DFT results

| crystal | symmetry | system | method | remark | result |
|---|---|---|---|---|---|
| the reaction Ru(CH3C(O)CHC(CH2)O)(acac)2* → Ru(acac)2* + CH3C(O)CHC(CH2)O* on Ru(0001) | - | acac: acetylacetonate | RPBE//rev-vdW-DF2 | this method puts whole depositions too far uphill; close to its periodic image, so may depend on the cell's size | reaction energy at infinite separation of the adsorbed species -0.67 eV |
| bare (001)-oriented monoclinic WO3 surface | - | ordered monolayer of the carboxylic acid C3H6O2 (R-COOH → RCOO* + H*, R = ethyl, H* on a surface anion), 1.84 molecules per square nanometre, with 1 in the computational cell | rev-vdW-DF2 | not checked against measurements; protons moved, so the layer isn't quite the equation's product | energy change per molecule on reaction of the gas with the uncoated surface (negative if energy is released) -1.38 eV; ΔE_rxn per unit area (vs uncoated surface + gas, negative if exothermic) -2.5 eV/nm² |
| HCO adsorbed on Pt(111) | - | - | optB88-vdW//rev-vdW-DF2 | the same calculation in rev-vdW-DF2 missed its lab check | formation energy referenced to gas-phase CH4, H2O and H2 1.30 eV |
| (0001) slab in vacuum with 4 cation layers cleaved from bulk wurtzite AlN (space group P6_3mc) | - | (2×2) cell, OH⁻(ads) on the (+) face, H⁺(ads) on the (−) face, 3 of each per 33 Å² | r²SCAN+rVV10 | not checked against measurements; sensitive to the arrangement of H | electron potential energy in vacuum outside the positive polar surface minus that outside the negative one 1.23 eV |
| amorphous Al2O3 surface with 7.2 OH groups per nm² after bis(tert-butylimido)bis(dimethylamido)molybdenum reacts with O-H* to form O-Mo(NtBu)2(NMe2)* and release dimethylamine | - | reaction Mo(NtBu)2(NMe2)* + H2 → MoH(NtBu)(NHtBu)(NMe2)*, in-plane cell area 2.22 nm², pressure of the gas 10 Pa | transition-state theory on r²SCAN+rVV10 | not checked against measurements; one patch of a glass that a learned potential made; the precursor's own reaction is doubtful; the product can fall back, so it assumes a further step that takes 1 s; the slab has a lower form; with estimated vibrations | log10 of net reaction events per site per second at 150 °C, disregarding competing reactions -15.7; log10 of net reaction events per site per second at 250 °C, disregarding competing reactions -12.3; log10 of net reaction events per site per second at 350 °C, disregarding competing reactions -11.4; log10 of net reaction events per site per second at 450 °C, disregarding competing reactions -11.5 |
| bare TiN(100) | - | TiCl4 adsorbed on a full inhibitor layer of acetic acid (bound by AcOH → C2H3O2* + ½ H2; 5.6 per nm²), 1.78 nm² cell | r²SCAN+rVV10 | the adsorbed precursor is ionized, so this holds only at about one per cell | shortest Cl–H distance between the molecule and an inhibitor (Cl in the molecule, H in the inhibitor) 2.70 Å; elevation of the precursor's Ti above the highest non-hydrogen atom of the undisturbed layer 3.3 Å; Q_Bader(adsorbate) -0.49 e |
| amorphous Si3N4 with 4.3 NH2 and 4.3 NH per nm² | - | reaction N-H* + MoCl5 → N-MoCl4* + HCl at a full inhibitor layer of 1,2-ethanedithiol (bound by ethanedithiol + NH2* → C2H5S2* + NH3; 3.4 per nm²), less one molecule per cell,, 1.16 nm² cell | rev-vdW-DF2//r²SCAN+rVV10 | not checked against measurements; an unconfirmed saddle; its edge-sharing tetrahedra may be unusually reactive; one patch of a glass that a learned potential made; the reference layer relaxed to a lower form; the slab has a lower form | E_TS − E(separated reactants) 0.07 eV; activation barrier relative to the adsorbed state 1.27 eV; change in transition-state energy due to the inhibitor (inhibited − uninhibited, most favorable site on each) 0.91 eV |
| wurtzite GaN | P63mc | Li on Ga's site, charge 0, spin 1, about Cs symmetry, nucleus: Ga with 4 N at 1.94 to 1.95 Å, 3.54 Å from the atom with the most spin | r²SCAN on HSE06 geometries | the isotropic part lacks core polarization; in a test radical the isotropic part was over 25% off the all-electron value | ⁶⁹Ga isotropic hyperfine coupling -8.52 MHz; ⁶⁹Ga anisotropic hyperfine parameter b (A∥ = a + 2b) 0.28 MHz |
| additional palladium atom in the amorphous Ta50Si20N30 matrix | - | seeded in the largest open-volume sites and relaxed, site-averaged | RPBE on r²SCAN geometries | the same calculation in r2SCAN missed its lab check; a learned potential made the glass; the glass settled further at some sites; single hops understate the barrier to diffusion | E_m of the easiest single hop 1.43 eV; saddle-point solution energy of the lowest-barrier hop vs. bulk Pd 1.25 eV |
| silicon-I | - | complex formed by the H interstitial and the Fe interstitial, charge 0, spin 3/2, about Cs symmetry, nucleus: Si with 3 Si at 2.36 to 2.42 Å and 1 Fe at 2.44 Å, 2.44 Å from the atom with the most spin | HSE06 hybrid DFT | - | Voronoi spin population of the atom 0.084 electrons; PAW-sphere s spin population of the atom 0.006 electrons; integrated p spin density inside the atomic PAW sphere 0.031 electrons; atomic d spin population ρ_d (PAW sphere) -0.003 electrons |
| YAlO3 (ilmenite type) | - | at zero stress | HSE06 on r²SCAN+rVV10 geometries | not checked against measurements; the ilmenite-type cell's phonons weren't tested | E_rel (perovskite reference) 886.6 meV per formula unit |
| amorphous MoO3 with 4.1 OH per nm² (a model of molybdenum's native oxide) | - | MoO2Cl2 adsorbed on a full inhibitor layer of butanethiol (bound by BuSH + OH* → C4H9S* + H2O; 4.1 per nm²), 1.46 nm² cell | HSE06-D3(BJ)//r²SCAN+rVV10 | not checked against measurements; one patch of a glass that a learned potential made | energy of molecular adsorption, with negative values meaning bound -0.73 eV |
| gaseous ZnMe(SMe) | - | name: (methanethiolato)(methyl)zinc | binary-encounter-Bethe (BEB) theory on Hartree-Fock orbitals with an ωB97M-V threshold | not checked against measurements | total electron ionization cross section at 10 eV 0.308 Å²; total electron ionization cross section at 12 eV 1.12 Å²; total electron ionization cross section at 15 eV 2.61 Å²; total electron ionization cross section at 20 eV 5.43 Å²; total electron ionization cross section at 30 eV 9.19 Å²; total electron ionization cross section at 50 eV 12.1 Å² |
| the reaction SiH2N(CH3)2* → SiHN(CH3)2* + H* on Mo(321) | - | - | harmonic transition-state theory on rev-vdW-DF2 | this method missed its lab check on barriers | 200 °C forward rate constant, log10(k/s⁻¹) 12.5; 300 °C forward rate constant, log10(k/s⁻¹) 12.7; 400 °C forward rate constant, log10(k/s⁻¹) 12.8; base-10 logarithm of the per-site reverse rate constant in s⁻¹ at 300 °C and unit coverages 7.5 |
| 4H-silicon carbide | - | Cl-for-C substitution, C(h) site, total magnetization 1 μ_B (q = 0) and 0 μ_B (q = -1) | DD-r²SCAN | such values missed their lab check | relaxation energy in charge state 0, from the equilibrium geometry of charge state -1 0.60 eV; Huang–Rhys S of the final charge state 0 after a vertical transition at the geometry of charge state -1 9.1; effective phonon energy at charge 0, 0/-1 configuration coordinate 61 meV; relaxation energy in charge state -1, from the equilibrium geometry of charge state 0 0.48 eV; Huang–Rhys S of the final charge state -1 after a vertical transition at the geometry of charge state 0 7.1; effective phonon energy at charge -1, 0/-1 configuration coordinate 62 meV |
| gas-phase reaction SbEt3 + NH3 → SbEt2(NH2) + C2H6 | - | - | PBE0-D3(BJ) | not checked against measurements; the barrier from the reactants' complex may be much higher | ΔH‡ (298 K), one step, relative to separated reactants 186.9 kJ/mol; entropy of the transition state relative to the separated reactants at 298 K and 1 bar, single step -145 J/(mol K) |
| a-InGaZnO4 at a low density of 4.75 g/cm³ | - | O atom (bonded to 3 In and 1 Ga; 2.61 Å from the defect) at interstitial H (charge -1; as H on metal; nearest metals Ga at 1.7 Å, In at 2.0 Å, In at 2.4 Å, In at 3.2 Å and Ga at 3.4 Å) | HSE06 on r²SCAN geometries | such values missed their lab check; a learned potential made the glass; usually not the lowest form at this charge | C_Q(¹⁷O) 1.93 MHz |
| OH-terminated α-cristobalite SiO2(101) with 4.9 OH nm⁻² as single silanols | - | reaction O-H* + TiBr4 → O-TiBr3* + HBr (first ligand exchange), cell area 1.63 nm² | transition-state theory on HSE06-D3(BJ)//r²SCAN+rVV10 with a ωB97M-V cluster correction | r2SCAN+rVV10 missed its lab check on barriers | common logarithm of the reaction rate in s⁻¹ per open site under 1 Torr of reactant gas at 100 °C 1.4; common logarithm of the reaction rate in s⁻¹ per open site under 1 Torr of reactant gas at 200 °C 1.0; common logarithm of the reaction rate in s⁻¹ per open site under 1 Torr of reactant gas at 300 °C 0.7; common logarithm of the reaction rate in s⁻¹ per open site under 1 Torr of reactant gas at 400 °C 0.6; base-10 log of the elementary-step rate constant, in s⁻¹, from the adsorbed initial state at 100 °C 3.5; base-10 log of the elementary-step rate constant, in s⁻¹, from the adsorbed initial state at 200 °C 5.3 |
| hydrated C7H7N2⁺ ion in solution | - | singlet, protonated at ring N ×2; ligand, in any protonation state: benzimidazole | ωB97M-V/SMD//B3LYP-D4 with 12 explicit outer waters | - | average combined charge of the outer solvating waters in the intrinsic atomic orbital scheme 0.18 e |
| the reaction MoO2(NH)Cl* + H* → MoO2(NH)* + HCl* on Mo/N-terminated β-Mo2N(001) | - | - | optB88-vdW//rev-vdW-DF2 | this method puts whole depositions too far uphill; the program warned about an electronic state | reaction energy at infinite separation of the adsorbed species 2.08 eV |
| amorphous HfO2 with 6.7 OH per 100 Å² of surface | - | tetrakis(dimethylamido)zirconium adsorbed, surface cell area 1.19 nm² | transition-state theory on optB88-vdW//r²SCAN+rVV10 | not checked against measurements; one patch of a glass that a learned potential made | E_a(molecular desorption, 250 °C) in the Arrhenius rate law 1.05 eV; log10(k_des/s⁻¹) for molecular desorption at 150 °C 7.2; log10(k_des/s⁻¹) for molecular desorption at 250 °C 9.7; log10(k_des/s⁻¹) for molecular desorption at 350 °C 11.3; log10(k_des/s⁻¹) for molecular desorption at 450 °C 12.4 |
| In-Ga-O in the amorphous phase (In:Ga at. ratio 1:1) | - | hydroxyl's O at interstitial H (charge +1) | r²SCAN with half a core hole | such values missed their lab check; a learned potential made the glass; some sites include a lasting rearrangement of the glass | edge-onset shift ΔE in the O K-edge absorption spectrum versus the same atom in the defect-free host, highest of 16 sites 2.63 eV; 1σ spread in the O K-edge onset shift across 16 sites 0.43 eV; shift of the onset of the O K-edge absorption (relative to the same atom without the defect, mean over the 3 sites where it's bonded to 2 In) 2.04 eV; chemical shift of the O K-edge NEXAFS onset from the same atom's defect-free value, mean across the 5 sites with 2 In and 1 Ga in the first coordination shell 2.26 eV; shift of the onset of the O K-edge absorption (relative to the same atom without the defect, mean over the 3 sites where it's bonded to 3 In) 2.17 eV; chemical shift of the O K-edge NEXAFS onset from the same atom's defect-free value, mean across the 4 sites with 1 In and 1 Ga in the first coordination shell 1.56 eV |
| amorphous In-Zn oxide (In:Zn = 1:2) | - | Zn atom (bonded to 4 O and 1 H; to 4 O without the defect; 1.72 Å from the defect) at an O vacancy holding two H (charge 0; as two H on metals; the missing O was bonded to 2 In and 2 Zn; nearest metals Zn at 1.9 Å, In at 2.1 Å, In at 2.2 Å, Zn at 3.0 Å and Zn at 3.3 Å) | HSE06 on r²SCAN geometries | such values missed their lab check; a learned potential made the glass | C_Q(⁶⁷Zn) -17.3 MHz |
| scission of CH3C(CH2)NH2* into CH2C(CH2)NH2* and H* on the (100) face of the δ phase of Ni2Si terminated by Ni (axes b < a < c) | - | - | harmonic transition-state theory on optB88-vdW//rev-vdW-DF2 | the same calculation in rev-vdW-DF2 missed its lab check on barriers | 200 °C forward rate constant, log10(k/s⁻¹) 4.2; 300 °C forward rate constant, log10(k/s⁻¹) 5.8; 400 °C forward rate constant, log10(k/s⁻¹) 7.0; base-10 logarithm of the per-site reverse rate constant in s⁻¹ at 300 °C and unit coverages 7.5; common logarithm of the reaction probability per molecule striking the surface from the gas at 300 °C 0.0 |